Q: What does r²SCAN give for Tc8Rh [I4/mmm]?
A: The formation energy is 0.03 eV/atom.

Q: What does r²SCAN give for monoclinic potassium sodium erbium iodide KNa$_{2}$ErI$_{6}$ [C2]?
A: The electronic permittivity is 3.38.

Q: What does r²SCAN give for triclinic sodium indium oxide Na$_{3}$InO$_{3}$ [P$\bar{1}$]?
A: The lattice thermal conductivity along a at 300 K by the Boltzmann equation in r2SCAN is 2.19 W/(m K), the lattice thermal conductivity along b at 300 K by the Boltzmann equation in r2SCAN is 3.15 W/(m K), the lattice thermal conductivity along c at 300 K by the Boltzmann equation in r2SCAN is 2.30 W/(m K), the free path beyond which half of the heat is carried at 300 K by the Boltzmann equation in r2SCAN is 24.8 nm, the mean lattice thermal conductivity with one isotope of each element at 300 K by the Boltzmann equation in r2SCAN is 2.60 W/(m K) and the share of the heat-carrying phonons' scattering that is by four-phonon collisions at 300 K by the Boltzmann equation in r2SCAN is 13.1 %.

Task: estimate the r²SCAN result for L12 YAl3 [Pm-3m].
Answer: shear modulus 70 GPa and Young's modulus 165 GPa

Q: What does Boltzmann equation in r²SCAN+rVV10 give for tetragonal copper(I) sulfide?
A: The share of the lattice thermal conductivity that is tunnelling between modes at 300 K by the Boltzmann equation in r2SCAN is 18.70 %, the ratio of the lattice thermal conductivity in r2SCAN with dispersion forces at 300 K in the best direction to that in the worst is 1.31, the lattice thermal conductivity in r2SCAN with dispersion forces at 300 K in the worst direction is 1.01 W/(m K), the mean width of the phonons, as a share of their frequency, in r2SCAN with dispersion forces at 300 K is 5.7 % and the mean lattice thermal conductivity at 300 K by the Boltzmann equation in r2SCAN is 1.22 W/(m K).
As measured, Cu2S (phase not stated) has a thermal conductivity of 0.00418 W/(cm K) (293.2 K).

Q: What does AMSET without the carriers' screening of phonons (r²SCAN's bands fitted to HSE06's, with spin-orbit coupling) give for MgZnS2 [Pna21] (temperature: 600, bands: hse06, carriers: holes, doping: 19)?
A: The mobility of holes at 600 K by AMSET is 3 cm²/(V s), the mobility of holes at 600 K by AMSET along the second-best axis is 4 cm²/(V s), the share of polar phonons in the pure crystal's scattering of holes at 600 K is 93 %, the rate at which polar phonons scatter holes in the pure crystal at 600 K is 289.9 per ps, the mobility with 10¹⁹ holes per cm³ at 600 K by AMSET is 3 cm²/(V s) and the conductivity with 10¹⁹ holes per cm³ at 600 K by AMSET is 5 S/cm.

Q: What does r²SCAN give for rhombohedral MgSn(BO$_{3}$)$_{2}$ [R$\bar{3}$]?
A: The lattice thermal conductivity in its best direction at 300 K by the Boltzmann equation in r2SCAN is 17.69 W/(m K).

Task: estimate the r²SCAN result for SrI4 [P-1].
Answer: shear modulus 5 GPa and Young's modulus 13 GPa

Q: What does phonons alone in PBEsol, at 300 K give for monoclinic palladium selenide Pd$_{5}$Se$_{2}$ [C2/c]?
A: The mean free path of electrons at 300 K is 2.3 nm.

Task: estimate the r²SCAN result for SrLaGaO4 [P212121].
Answer: density 5.76 g/cm³, energy above competing phases 6 meV/atom and cohesive energy 5.83 eV/atom
When SrLaGaO4 (K2NiF4 type, I4/mmm) is measured, the density is 6.388 g/cm³.

Q: What does HSE give for hexagonal hafnium molybdenum nitride HfMoN$_{2}$ [P6$_{3}$/mmc]?
A: The density is 11.52 g/cm³ and the energy above competing phases is 432 meV/atom.

Task: estimate the r²SCAN+rVV10 result for γ-Nb$_{4}$N$_{3}$.
Answer: shear modulus 160 GPa and Young's modulus 409 GPa

Task: estimate the r²SCAN result for CaCuAs2 [Pnma].
Answer: net magnetic moment 0.00 μB/atom

Q: What does PBEsol+DMFT at 600 K with no U on the anions, paramagnetic, at long wavelengths give for orthorhombic barium monoferrite (BaFe$_{2}$O$_{4}$) [Cmc2$_{1}$]?
A: The long-wave refractive index by DMFT is 1.89.

Q: What does r²SCAN give for orthorhombic tin disulfide (SnS$_{2}$) [Fdd2]?
A: The bulk modulus is 11 GPa.
In the lab, SnS2 (berndtite, P-3m1) shows a bulk modulus of 29 GPa (single crystal, linear P-V fit to 5 GPa, static compression).

Q: What does r²SCAN give for Hf5Ru3 [P4/mmm]?
A: The formation energy is -0.62 eV/atom.

Q: What does an optimally tuned hybrid (PBE-based, with a spin-orbit correction) give for LiNbO3-type magnesium metastannate?
A: The computed excess of the least direct gap over the band gap, by the optimally tuned hybrid is 0.11 eV.

Task: estimate the G₀W₀@r²SCAN result for SbTe2 [P-3m1].
Answer: lifetime of electrons at 2 eV by G0W0 13.1 fs, inelastic mean free path of electrons at 2 eV by G0W0 6.8 nm, inelastic mean free path of electrons at 5 eV by G0W0 2.1 nm, lifetime of holes at 2 eV by G0W0 2.7 fs and inelastic mean free path of holes at 2 eV by G0W0 2.1 nm

Task: estimate the r²SCAN result for a monoclinic barium scandium fluoride BaSc$_{2}$F$_{8}$(13$\bar{1}$) slab [C2/m].
Answer: surface energy 0.52 J/m2

Q: What does r²SCAN+U with independent particles and r²SCAN+U's gap give for tetragonal zinc cobalt iron oxide ZnCo$_{3}$Fe$_{8}$O$_{16}$ [P$\bar{4}$m2]?
A: The spread of the onset of absorption between polarisations is 0.00 eV, the electronic permittivity by independent particles is 5.29, the absorption coefficient at 589 nm is 0.58 per μm and the limiting solar efficiency of a film 50 nm thick is 2.6 %.

Task: estimate the r²SCAN result for tetragonal intermetallic CaPr$_{2}$In$_{3}$ [P4/mmm].
Answer: density 6.33 g/cm³, energy above competing phases 17 meV/atom and states at Fermi level 0.64 per eV per atom

Task: estimate the HSE06+D3 result for SrPb2O3 [Pnma].
Answer: net magnetic moment 0.00 μB/atom

Task: estimate the GGA-PBEsol result for a tetragonal ThCr$_{2}$Si$_{2}$C(001) slab [P4/mmm].
Answer: work function 2.78 eV

Task: estimate the r²SCAN result for monoclinic intermetallic Mg$_{2}$Cd$_{5}$In$_{5}$ [C2/m].
Answer: shear modulus 7 GPa and Young's modulus 19 GPa

Task: estimate the r²SCAN result for trigonal intermetallic Ba$_{6}$Pd$_{2}$Ag [P$\bar{3}$1m].
Answer: net magnetic moment 0.00 μB/atom

Q: What does HSE give for orthorhombic strontium niobium oxide SrNb$_{2}$O$_{4}$ [Pbcm]?
A: The complexity factor of the holes in HSE06 is 1.0, the hole mass in HSE06, in the lightest direction is 0.58 mₑ, the hole mass in HSE06, in the heaviest direction is 0.85 mₑ, the least vertical distance from the holes' band to the next, near its edge, in HSE06 is 0.34 eV, the assured complexity factor of the holes in HSE06 is 1.0 and the assured density-of-states mass of the holes in HSE06 is 0.64 mₑ.

Task: estimate the r²SCAN result for rhombohedral intermetallic Sc$_{3}$Rh$_{4}$Hg [R$\bar{3}$m].
Answer: computed band gap 0.00 eV

Q: What does HSE give for tetragonal terbium oxytelluride (Tb$_{2}$O$_{2}$Te) [I4/mmm] (remark: 4f levels left out)?
A: The computed band gap is 1.78 eV.

Task: estimate the r²SCAN result for LiPd6Te [I4/mmm].
Answer: volume 15.3 Å³/atom

Q: What does r²SCAN give for monoclinic Sc$_{5}$TeS$_{5}$ [C2/m]?
A: The volume is 20.7 Å³/atom.

Task: estimate the r²SCAN result for La3GaOS5 [Pnma].
Answer: net magnetic moment 0.00 μB/atom

Q: What does Boltzmann equation in the hybrid HSE06 give for 8H-silicon carbide?
A: The share of the lattice thermal conductivity that is tunnelling between modes at 300 K by the Boltzmann equation in HSE06 is 0.26 %, the ratio of the best direction's lattice thermal conductivity to the worst's at 300 K by the Boltzmann equation in HSE06 is 1.51, the lattice thermal conductivity in its worst direction at 300 K by the Boltzmann equation in HSE06 is 286.96 W/(m K), the mean width of the phonons, as a share of their frequency, at 300 K by the Boltzmann equation in HSE06 is 0.12 % and the mean lattice thermal conductivity in HSE06 at 300 K is 384.3 W/(m K).
When SiC (4H, P63mc) is measured, the thermal conductivity is 4.9 W/(cm K), or 490 W/(m K) (300 K).